Calculated properties

* Zn-on-Hf substitutional defect near the amorphous HfO₂/amorphous In₃GaZn₂O₈ heterointerface, distance to interface 2 = 2.5 Å, in a-HfO₂, O coordination number 7: HSE06 (remark: one site in one model; includes a wider rearrangement of the stack; involves a charge at which the stack's own anions bond to each other; this method missed its lab check) E_t − E_v (0/-2), a-In₃GaZn₂O₈ 1.58 eV, conduction band minimum of amorphous In₃GaZn₂O₈ minus the (0/-2) charge transition level 0.68 eV, E_t − E_v (0/-2), a-HfO₂ 1.52 eV, conduction band minimum of amorphous HfO₂ minus the (0/-2) charge transition level 4.04 eV
* N-on-O substitutional defect near the amorphous Al₂O₃/amorphous In₃GaZn₂O₈ heterointerface, distance to interface 1 = 0.2 Å, in a-Al₂O₃, Al coordination number 3: HISS (remark: one site in one model; not converged with the cell's size; the same calculation in HSE06 missed its lab check) E_t − E_v (+2/+1), a-In₃GaZn₂O₈ 2.01 eV